DFT results

hydrogenated amorphous silicon (a-Si:H) containing 10% hydrogen (H12Si108 supercell), reaction Si-H + H2 → Si-H + H2 of one molecule with one Si-H bond, at one 1.49 Å bond picked for a low transition state, with the attacked Si bonded to 2 H and 2 Si, and the leaving H to 1 Si by r2SCAN+rVV10 (remark: a learned potential made the glass; some cells of the glass have a lower form) => change in zero-point energy on forming the prereaction complex from the gas-phase molecule and the empty glass 0.03 eV
a-MgAl2O4, reaction Al-O + H2O → Al-OH + H-O of one molecule with one Al-O bond, at one 1.91 Å bond picked as typical, with the attacked Al bonded to 6 O, and the leaving O to 3 Al and 1 Mg at angles of 91°, 95° and 166° to the bond by r2SCAN+rVV10 (remark: a learned potential made the glass; other bonds change too) => change in zero-point energy on forming the prereaction complex from the gas-phase molecule and the empty glass 0.15 eV, zero-point vibrational energy (ZPVE) correction to the saddle-point energy relative to the free molecule and the gas-free glass 0.10 eV, ZPE-corrected minus uncorrected reaction energy (both measured from the free gas and the empty glass) 0.14 eV
SiO2 glass with six Si atoms per OH group (represented by Si36O75H6), reaction Si-OH + HCl → Si-Cl + H2O of one molecule with one Si-OH bond, at one 1.62 Å bond picked for a low product, with the attacked Si bonded to 4 O, and the leaving O to 1 H and 1 Si at an angle of 124° to the bond by r2SCAN+rVV10 (remark: the glass is a bond-switching model) => change in zero-point energy on forming the prereaction complex from the gas-phase molecule and the empty glass 0.07 eV, zero-point vibrational energy (ZPVE) correction to the saddle-point energy relative to the free molecule and the gas-free glass 0.13 eV, ΔZPE of reaction (free gas + empty glass → reacted glass + gas-phase by-product) 0.05 eV
amorphous Sc2O3, reaction Sc-O + H2O → Sc-OH + H-O of one molecule with one Sc-O bond, at one 2.11 Å bond picked for a low transition state and for a low product, with the attacked Sc bonded to 6 O, and the leaving O to 4 Sc at angles of 101°, 104° and 113° to the bond by r2SCAN+rVV10 (remark: a learned potential made the glass) => change in zero-point energy on forming the prereaction complex from the gas-phase molecule and the empty glass 0.07 eV
phosphosilicate glass with one P to eight Si (modelled as Si32P4O74), reaction P-O + H2 → P-H + H-O of one molecule with one P-O bond, at one 1.55 Å bond picked as typical, with the attacked P bonded to 4 O, and the leaving O to 1 P and 1 Si at an angle of 145° to the bond by r2SCAN+rVV10 (remark: the glass is a bond-switching model) => change in zero-point energy on forming the prereaction complex from the gas-phase molecule and the empty glass 0.15 eV, ZPE-corrected minus uncorrected reaction energy (both measured from the free gas and the empty glass) 0.27 eV
FSG dielectric (SiOF) with [F] = 7 at.% (Si36F8O68), reaction Si-F + H2 → Si-H + HF of one molecule with one Si-F bond, at one 1.58 Å bond picked as typical, with the attacked Si bonded to F at 1.58, O at 1.60, O at 1.61 and O at 1.61 Å, and the leaving F to 1 Si by r2SCAN+rVV10 (remark: the glass is a bond-switching model) => change in zero-point energy on forming the prereaction complex from the gas-phase molecule and the empty glass 0.05 eV, zero-point vibrational energy (ZPVE) correction to the saddle-point energy relative to the free molecule and the gas-free glass 0.14 eV, ΔZPE of reaction (free gas + empty glass → reacted glass + gas-phase by-product) 0.15 eV
organosilicate glass (SiCOH) with one methyl group to three Si (modelled as Si30C10O55H30), reaction Si-O + HCl → Si-Cl + H-O of one molecule with one Si-O bond, at one 1.65 Å bond picked for a low transition state, with the attacked Si bonded to 3 O and 1 C, and the leaving O to 2 Si at an angle of 122° to the bond by r2SCAN+rVV10 (remark: the glass is a bond-switching model) => change in zero-point energy on forming the prereaction complex from the gas-phase molecule and the empty glass 0.05 eV, ZPE-corrected minus uncorrected reaction energy (both measured from the free gas and the empty glass) 0.13 eV
hydrogenated amorphous silicon carbon nitride (SiCN:H) with 21 at.% H (model composition Si46N32C26H28), reaction Si-N + H2O → Si-OH + H-N of one molecule with one Si-N bond, at one 1.79 Å bond picked for a low transition state and for a low product, with the attacked Si bonded to 1 H and 3 N, and the leaving N to 3 Si at angles of 89° and 120° to the bond by r2SCAN+rVV10 (remark: the glass is a bond-switching model; this glass's gap and easiest reactions may be those of defects) => change in zero-point energy on forming the prereaction complex from the gas-phase molecule and the empty glass 0.08 eV, ZPE-corrected minus uncorrected reaction energy (both measured from the free gas and the empty glass) 0.11 eV
a-SiOC (9 at.% C, H-free, Si42C10O64 supercell), reaction Si-O + HCl → Si-Cl + H-O of one molecule with one Si-O bond, at one 1.66 Å bond picked as typical, with the attacked Si bonded to 3 O and 1 C, and the leaving O to 2 Si at an angle of 129° to the bond by r2SCAN+rVV10 (remark: the glass is a bond-switching model) => change in zero-point energy on forming the prereaction complex from the gas-phase molecule and the empty glass 0.05 eV, zero-point vibrational energy (ZPVE) correction to the saddle-point energy relative to the free molecule and the gas-free glass 0.09 eV, ZPE-corrected minus uncorrected reaction energy (both measured from the free gas and the empty glass) 0.15 eV
a-Al2SiO5, reaction Al-O + HF → Al-F + H-O of one molecule with one Al-O bond, at one 1.72 Å bond picked for a low transition state, with the attacked Al bonded to 4 O, and the leaving O to 1 Si and 1 Al at an angle of 121° to the bond by r2SCAN+rVV10 (remark: a learned potential made the glass) => change in zero-point energy on forming the prereaction complex from the gas-phase molecule and the empty glass 0.05 eV
a-GeSe2, reaction Se-Se + HF → Se-F + H-Se of one molecule with one Se-Se bond, at one 2.41 Å bond picked for a low transition state and for a low product, with the attacked Se bonded to 1 Ge and 1 Se, and the leaving Se to 1 Ge and 1 Se at an angle of 86° to the bond by r2SCAN+rVV10 (remark: a learned potential made the glass) => change in zero-point energy on forming the prereaction complex from the gas-phase molecule and the empty glass 0.04 eV, zero-point vibrational energy (ZPVE) correction to the saddle-point energy relative to the free molecule and the gas-free glass -0.05 eV, ZPE-corrected minus uncorrected reaction energy (both measured from the free gas and the empty glass) -0.01 eV
porous carbon-doped oxide (SiCOH) with a methyl-to-silicon ratio of 2:3 (Si27C18O45H54 supercell), reaction Si-O + NH3 → Si-NH2 + H-O of one molecule with one Si-O bond, at one 1.62 Å bond picked as typical, with the attacked Si bonded to 3 O and 1 C, and the leaving O to 2 Si at an angle of 141° to the bond by r2SCAN+rVV10 (remark: the glass is a bond-switching model) => change in zero-point energy on forming the prereaction complex from the gas-phase molecule and the empty glass 0.05 eV, zero-point vibrational energy (ZPVE) correction to the saddle-point energy relative to the free molecule and the gas-free glass -0.01 eV, ZPE-corrected minus uncorrected reaction energy (both measured from the free gas and the empty glass) 0.07 eV